DFT results

clean (110) facet of W, reaction LaCp3 → C15H14La* + H* (by C-H scission; LaCp3 = tris(cyclopentadienyl)lanthanum) at a full inhibitor layer of butanethiol (bound by BuSH → C4H9S* + ½ H2; 6.1 per nm²), at a gas pressure of 10 Pa, in a 1.48 nm² simulation cell
functional: transition-state theory on optB88-vdW//r2SCAN+rVV10
remark: not checked against measurements; from a constrained structure, not a true saddle; the inhibitors move aside, over an unknown barrier; with estimated vibrations
activation energy for reaction out of the adsorbed state from the Arrhenius equation at 250 °C: 7.49 eV
log10 of the rate constant from the adsorbed state in s⁻¹ at 250 °C: -61.1
log10 of the reaction probability per surface collision at 250 °C: -71.9

non-crystalline HfO₂ with 6.7 surface OH groups per square nanometer, reaction [C8H17O3P]* + HfCl4 → Cl* + [C8H17O3P]HfCl3* at a full inhibitor layer of octylphosphonic acid (bound by OctPO3H2 + OH* → PC8H17O3* + H* + H2O; 5.0 per nm²), at a gas pressure of 10 Pa, in a 1.19 nm² simulation cell
functional: transition-state theory on optB88-vdW//r2SCAN+rVV10
remark: not checked against measurements; one patch of a glass that a learned potential made; the reference layer relaxed to a lower form; the top may be a constrained point on the way into the layer; with estimated vibrations
activation energy for reaction out of the adsorbed state from the Arrhenius equation at 250 °C: 1.89 eV
log10 of the rate constant from the adsorbed state in s⁻¹ at 250 °C: -6.8
log10 of the reverse rate constant in s⁻¹ at 250 °C: 5.5
log10 of the site-normalised forward rate (s⁻¹) at 250 °C, reverse step neglected: -15.5

Si(100)-(2×1), with one H on each dimer atom, carrying the product of Si-H* + MoO2Cl2 → Si-MoO2Cl* + HCl (with one of its O inserted into a bond of the surface), reaction MoOCl(μ-O)* + H2 → MoHO(μ-O)* + HCl, 1.18 nm² cell, gas at 10 Pa
functional: transition-state theory on optB88-vdW//r2SCAN+rVV10
remark: not checked against measurements; a barrierless path may exist; a lower path may exist; a spin crossing wasn't calculated; the precursor's own reaction is doubtful
activation energy for reaction out of the adsorbed state from the Arrhenius equation at 250 °C: 1.38 eV
log10 of the rate constant from the adsorbed state in s⁻¹ at 250 °C: 0.3
log10 of the reverse rate constant in s⁻¹ at 250 °C: 11.2

bare (100) face of TiN, reaction [C8H18O3P]* + Mo(CO)6 → [C8H18O3P]Mo(CO)5* + CO at a full inhibitor layer of octylphosphonic acid (bound by OctPO3H2 → PC8H18O3* + ½ H2; 5.0 per nm²), at a gas pressure of 10 Pa, in a 1.78 nm² simulation cell
functional: transition-state theory on r2SCAN+rVV10
remark: not checked against measurements; from a constrained structure, not a true saddle; with estimated vibrations
activation energy for reaction out of the adsorbed state from the Arrhenius equation at 250 °C: 3.75 eV
log10 of the pre-exponential factor for the reaction from the adsorbed state in s⁻¹ at 250 °C: 10.6
log10 of the rate constant from the adsorbed state in s⁻¹ at 250 °C: -25.5
log10 of the reaction probability per surface collision at 250 °C: -37.7

wurtzite ZnO(0001) surface hydroxylated with 5.6 OH/nm² at bridging sites, reaction O-H* + Ru(EtCp)2 → O-Ru(EtCp)* + EtCpH (Ru(EtCp)2 = bis(ethylcyclopentadienyl)ruthenium) at a full inhibitor layer of aniline (bound by aniline + OH* → C6H6N* + H2O; 4.9 per nm²), less one molecule per cell,, at a gas pressure of 10 Pa, in a 1.44 nm² simulation cell
functional: transition-state theory on HSE06-D3(BJ)//r2SCAN+rVV10
remark: not checked against measurements; from a constrained structure, not a true saddle; the polar slab has an unscreened field; with estimated vibrations
activation energy for reaction out of the adsorbed state from the Arrhenius equation at 250 °C: 6.19 eV
log10 of the rate constant from the adsorbed state in s⁻¹ at 250 °C: -46.7
log10 of the reaction probability per surface collision at 250 °C: -58.7

amorphous Si₃N₄ functionalized with fluorine at 4.3 atoms/nm² and NH at 4.3 groups/nm², reaction Ru(dmbd)(CO)3 → Ru(dmbd)(CO)2* + CO (Ru(dmbd)(CO)3 = tricarbonyl(2,3-dimethylbutadiene)ruthenium), at a gas pressure of 10 Pa, in a 1.16 nm² simulation cell
functional: transition-state theory on ωB97M-V//r2SCAN+rVV10
remark: r2SCAN+rVV10 missed its lab check on sticking probabilities; a higher saddle may lie on the way; an unconfirmed saddle; an upper limit; its edge-sharing tetrahedra may be unusually reactive; one patch of a glass that a learned potential made; the slab has a lower form
activation energy for reaction out of the adsorbed state from the Arrhenius equation at 250 °C: 1.54 eV
log10 of the rate constant from the adsorbed state in s⁻¹ at 250 °C: -1.4
log10 of the reaction probability per surface collision at 250 °C: -11.9

AlN(0001), with NH2 on three in four of the top Al atoms and NH3 on the rest, carrying the product of N-H* + Ru(EtCp)(NC4H4) → N-Ru(EtCp)* + pyrrole, reaction Ru(EtCp)* + H2 → RuH(EtCp)* + H* (with that H on an atom that held the fragment), at a gas pressure of 10 Pa, in a 1.00 nm² simulation cell
functional: transition-state theory on rev-vdW-DF2//r2SCAN+rVV10
remark: not checked against measurements; the polar slab has an unscreened field; the precursor's own reaction is doubtful
activation energy for reaction out of the adsorbed state from the Arrhenius equation at 250 °C: 0.91 eV
log10 of the rate constant from the adsorbed state in s⁻¹ at 250 °C: 1.4
log10 of the reverse rate constant in s⁻¹ at 250 °C: 6.3
log10 of the site-normalised forward rate (s⁻¹) at 250 °C, reverse step neglected: -6.1

Cu2O(100) with 5.6 bridging OH per nm² (a model of copper's native oxide), carrying the product of O-H* + Mo(NMe2)4 → O-Mo(NMe2)3* + HNMe2, reaction Mo(NMe2)3* + H2 → MoH(NMe2)2* + HNMe2, at a gas pressure of 10 Pa, in a 1.43 nm² simulation cell
functional: transition-state theory on rev-vdW-DF2//r2SCAN+rVV10
remark: not checked against measurements; its electronic state is in doubt
activation energy for reaction out of the adsorbed state from the Arrhenius equation at 250 °C: 1.01 eV
log10 of the rate constant from the adsorbed state in s⁻¹ at 250 °C: 0.3
log10 of the reverse rate constant in s⁻¹ at 250 °C: 5.7
log10 of the reaction probability per surface collision at 250 °C: -13.4

model native oxide of Mo: a-MoO₃, 4.1 OH nm⁻², reaction [C2H5O]* + HfCl4 → Cl* + [C2H5O]HfCl3 at a full inhibitor layer of ethanol (bound by EtOH + OH* → C2H5O* + H2O; 3.4 per nm²), at a gas pressure of 10 Pa, in a 1.46 nm² simulation cell
functional: transition-state theory on rev-vdW-DF2//r2SCAN+rVV10
remark: not checked against measurements; from a constrained structure, not a true saddle; one patch of a glass that a learned potential made; with estimated vibrations
activation energy for reaction out of the adsorbed state from the Arrhenius equation at 250 °C: 1.04 eV
log10 of the rate constant from the adsorbed state in s⁻¹ at 250 °C: 3.1
log10 of the reverse rate constant in s⁻¹ at 250 °C: 9.8
log10 of the reaction probability per surface collision at 250 °C: -1.0

clean (111) facet of Ir, reaction Ru(EtCp)2 → Ru(EtCp)* + EtCp* (Ru(EtCp)2 = bis(ethylcyclopentadienyl)ruthenium) at a full inhibitor layer of (dimethylamino)trimethylsilane (bound by SiMe3(NMe2) → SiC5H14N* + ½ H2; 1.9 per nm²), less one molecule per cell,, at a gas pressure of 10 Pa, in a 1.59 nm² simulation cell
functional: transition-state theory on r2SCAN+rVV10
remark: not checked against measurements; from a constrained structure, not a true saddle; with estimated vibrations
activation energy for reaction out of the adsorbed state from the Arrhenius equation at 250 °C: 0.01 eV
log10 of the pre-exponential factor for the reaction from the adsorbed state in s⁻¹ at 250 °C: 12.7
log10 of the rate constant from the adsorbed state in s⁻¹ at 250 °C: 12.6
log10 of the reverse rate constant in s⁻¹ at 250 °C: 5.8
log10 of the site-normalised forward rate (s⁻¹) at 250 °C, reverse step neglected: 4.1

clean (111) facet of Pt, reaction [C2H3O2]* + Ru(tmm)(CO)3 → [C2H3O2]Ru(tmm)(CO)2* + CO (Ru(tmm)(CO)3 = tricarbonyl(trimethylenemethane)ruthenium) at a full inhibitor layer of acetic acid (bound by AcOH → C2H3O2* + ½ H2; 7.2 per nm²), at a gas pressure of 10 Pa, in a 1.67 nm² simulation cell
functional: transition-state theory on r2SCAN+rVV10
remark: not checked against measurements; an unconfirmed saddle; with estimated vibrations
activation energy for reaction out of the adsorbed state from the Arrhenius equation at 250 °C: 2.04 eV
log10 of the rate constant from the adsorbed state in s⁻¹ at 250 °C: -7.9
log10 of the reverse rate constant in s⁻¹ at 250 °C: 6.9
log10 of the reaction probability per surface collision at 250 °C: -22.9

bare cubic TaN(100), distorted, reaction Hf(NMe2)4 → C8H23HfN4* + H* (by C-H scission, on the surface's metal atoms; Hf(NMe2)4 = tetrakis(dimethylamido)hafnium) at a full inhibitor layer of ethanol (bound by EtOH → C2H5O* + ½ H2; 7.8 per nm²), less one molecule per cell,, 1.54 nm² cell, gas at 10 Pa
functional: transition-state theory on rev-vdW-DF2//r2SCAN+rVV10
remark: not checked against measurements; its electronic state is in doubt; the ideal slab's distortion is peculiar to this cell; with estimated vibrations
activation energy for reaction out of the adsorbed state from the Arrhenius equation at 250 °C: 2.41 eV
log10 of the rate constant from the adsorbed state in s⁻¹ at 250 °C: -16.6
log10 of the reaction probability per surface collision at 250 °C: -31.2

clean C54-TiSi₂(001) surface, reaction Hf(NMe2)4 → C8H23HfN4* + H* (by C-H scission; Hf(NMe2)4 = tetrakis(dimethylamido)hafnium) at a full inhibitor layer of trimethoxy(propyl)silane (bound by Si(nPr)(OMe)3 → SiC5H13O2* + CH3O*; 1.3 per nm²), at a gas pressure of 10 Pa, in a 1.57 nm² simulation cell
functional: transition-state theory on r2SCAN+rVV10
remark: not checked against measurements; an unconfirmed saddle; the slab has a lower form; with estimated vibrations
activation energy for reaction out of the adsorbed state from the Arrhenius equation at 250 °C: 0.73 eV
log10 of the rate constant from the adsorbed state in s⁻¹ at 250 °C: 1.0
log10 of the reverse rate constant in s⁻¹ at 250 °C: 12.6
log10 of the reaction probability per surface collision at 250 °C: -11.7

OH-terminated wz-CoO(0001), 5.7 bridge-bonded OH per nm², a model for cobalt's native oxide, reaction O-H* + MoO2Cl2 → O-MoO2Cl* + HCl at a full inhibitor layer of acetylacetone (enol) (bound by Hacac + OH* → C5H7O2* + H2O; 2.8 per nm²), at a gas pressure of 10 Pa, in a 1.40 nm² simulation cell
functional: transition-state theory on r2SCAN+rVV10
remark: not checked against measurements; from a constrained structure, not a true saddle; the top may be a constrained point on the way into the layer; the true top may be higher; with estimated vibrations
activation energy for reaction out of the adsorbed state from the Arrhenius equation at 400 °C: 1.74 eV
log10 of the rate constant from the adsorbed state in s⁻¹ at 400 °C: -0.6
log10 of the reaction probability per surface collision at 400 °C: -0.2

bare Rh(111), reaction HfCl4 → HfCl4* (between the inhibitors) at a full inhibitor layer of (dimethylamino)trimethylsilane (bound by SiMe3(NMe2) → SiC5H14N* + ½ H2; 2.0 per nm²), 0.99 nm² cell, gas at 10 Pa
functional: transition-state theory on rev-vdW-DF2//r2SCAN+rVV10
remark: not checked against measurements; from a constrained structure, not a true saddle; its electronic state is in doubt; r2SCAN+rVV10's magnetism here may be an artefact; the inhibitors move aside, over an unknown barrier; the top may be a constrained point on the way into the layer; with estimated vibrations
activation energy for reaction out of the adsorbed state from the Arrhenius equation at 250 °C: 0.71 eV
log10 of the rate constant from the adsorbed state in s⁻¹ at 250 °C: 5.7
log10 of the reverse rate constant in s⁻¹ at 250 °C: -2.3
log10 of the reaction probability per surface collision at 250 °C: -5.9

clean (111) facet of Cu, reaction HfCp(OMe)3 → Hf(C5H5)(OMe)2* + OMe* (HfCp(OMe)3 = (cyclopentadienyl)trimethoxohafnium) at a full inhibitor layer of acetylacetone (enol) (bound by Hacac → C5H7O2* + ½ H2; 2.7 per nm²), at a gas pressure of 10 Pa, in a 1.48 nm² simulation cell
functional: transition-state theory on rev-vdW-DF2//r2SCAN+rVV10
remark: not checked against measurements; an unconfirmed saddle; the inhibitors move aside, over an unknown barrier; with estimated vibrations
activation energy for reaction out of the adsorbed state from the Arrhenius equation at 250 °C: 0.46 eV
log10 of the rate constant from the adsorbed state in s⁻¹ at 250 °C: 6.1
log10 of the site-normalised forward rate (s⁻¹) at 250 °C, reverse step neglected: -4.9

bare Mo(110), reaction C6H5* + H2 → C6H6 + H* at a full inhibitor layer of C6H6 (bound by C6H6 → C6H5* + ½ H2; 2.6 per nm²), 1.54 nm² cell, gas at 10 Pa
functional: transition-state theory on r2SCAN+rVV10
remark: this method missed its lab check on layers' densities and losses; a lower path may exist
activation energy for reaction out of the adsorbed state from the Arrhenius equation at 250 °C: 0.51 eV
log10 of the pre-exponential factor for the reaction from the adsorbed state in s⁻¹ at 250 °C: 11.4
log10 of the rate constant from the adsorbed state in s⁻¹ at 250 °C: 6.5
log10 of the reverse rate constant in s⁻¹ at 250 °C: -0.4
log10 of the reaction probability per surface collision at 250 °C: -11.2

clean (0001) facet of Ru, reaction CoCp2 → C10H9Co* + H* (by C-H scission; CoCp2 = bis(cyclopentadienyl)cobalt) at a full inhibitor layer of (dimethylamino)trimethylsilane (bound by SiMe3(NMe2) → SiC5H14N* + ½ H2; 1.9 per nm²), at a gas pressure of 10 Pa, in a 1.57 nm² simulation cell
functional: transition-state theory on r2SCAN+rVV10
remark: not checked against measurements; an unconfirmed saddle; the inhibitors move aside, over an unknown barrier; with estimated vibrations
activation energy for reaction out of the adsorbed state from the Arrhenius equation at 250 °C: 0.45 eV
log10 of the pre-exponential factor for the reaction from the adsorbed state in s⁻¹ at 250 °C: 11.7
log10 of the rate constant from the adsorbed state in s⁻¹ at 250 °C: 7.4
log10 of the reverse rate constant in s⁻¹ at 250 °C: 5.6
log10 of the reaction probability per surface collision at 250 °C: -4.0

Ru(cymene)(chd)-dosed a-Ta₂O₅, 4.7 OH/nm², i.e. O-H* + Ru(cymene)(chd) → O-Ru(cymene)(chd·H)*, reaction Ru(cymene)(chd·H)* + H2 → RuH(cymene)* + chd·H2, at a gas pressure of 10 Pa, in a 1.27 nm² simulation cell
functional: transition-state theory on HSE06-D3(BJ)//r2SCAN+rVV10
remark: not checked against measurements; a higher saddle may lie on the way; a lower path may exist; one patch of a glass that a learned potential made; other bonds change too; the saddle may be that of another motion; the slab has a lower form
activation energy for reaction out of the adsorbed state from the Arrhenius equation at 250 °C: 1.06 eV
log10 of the rate constant from the adsorbed state in s⁻¹ at 250 °C: 1.6
log10 of the reverse rate constant in s⁻¹ at 250 °C: 7.3
log10 of the reaction probability per surface collision at 250 °C: -11.3

hydroxylated hexagonal La₂O₃(0001) (10.0 OH/nm²), reaction O-H* + HfCl4 → O-HfCl3* + HCl at a full inhibitor layer of butanethiol (bound by BuSH + OH* → C4H9S* + H2O; 5.8 per nm²), less one molecule per cell,, at a gas pressure of 10 Pa, in a 1.20 nm² simulation cell
functional: transition-state theory on ωB97M-V//r2SCAN+rVV10
remark: not checked against measurements; from a constrained structure, not a true saddle; the slab has a lower form; the surface has many forms, and lower ones may exist; the true top may be higher; with estimated vibrations
activation energy for reaction out of the adsorbed state from the Arrhenius equation at 250 °C: 0.55 eV
log10 of the rate constant from the adsorbed state in s⁻¹ at 250 °C: 6.9
log10 of the reaction probability per surface collision at 250 °C: -4.3

non-crystalline Al₂O₃ with 7.2 surface OH groups per square nanometer, reaction O-H* + InMe3 → O-InMe2* + CH4 (InMe3 = trimethylindium) at a full inhibitor layer of (dimethylamino)trimethylsilane (bound by SiMe3(NMe2) + H* → SiC3H9* + C2H7N; 2.7 per nm²), less one molecule per cell,, at a gas pressure of 10 Pa, in a 1.11 nm² simulation cell
functional: transition-state theory on rev-vdW-DF2//r2SCAN+rVV10
remark: not checked against measurements; one patch of a glass that a learned potential made; the slab has a lower form; with estimated vibrations
activation energy for reaction out of the adsorbed state from the Arrhenius equation at 250 °C: 0.78 eV
log10 of the rate constant from the adsorbed state in s⁻¹ at 250 °C: 5.6
log10 of the reverse rate constant in s⁻¹ at 250 °C: -6.5
Arrhenius activation energy for product desorption into the gas phase at 250 °C: 0.25 eV
log10 of the first-order rate constant for desorption of the gaseous product in s⁻¹ at 250 °C: 12.2
log10 of the reaction probability per surface collision at 250 °C: -4.2

non-crystalline SiO₂ with 4.1 surface OH groups per square nanometer, reaction O-H* + MoCl5 → O-MoCl4* + HCl at a full inhibitor layer of (dimethylamino)dimethyl(octyl)silane (bound by SiMe2(nOct)(NMe2) + H* → SiC10H23* + C2H7N; 2.8 per nm²), less one molecule per cell,, at a gas pressure of 10 Pa, in a 1.45 nm² simulation cell
functional: transition-state theory on HSE06-D3(BJ)//r2SCAN+rVV10
remark: not checked against measurements; one patch of a glass that a learned potential made; the reference layer relaxed to a lower form; the slab has a lower form; with estimated vibrations
activation energy for reaction out of the adsorbed state from the Arrhenius equation at 400 °C: 0.51 eV
log10 of the rate constant from the adsorbed state in s⁻¹ at 400 °C: 6.8
log10 of the reverse rate constant in s⁻¹ at 400 °C: 9.9
log10 of the reaction probability per surface collision at 400 °C: -5.2